We ran r2SCAN meta-GGA on Ba12Ni7 (space group R-3m) and found that its cell volume per atom is 43.3 Å³ per atom.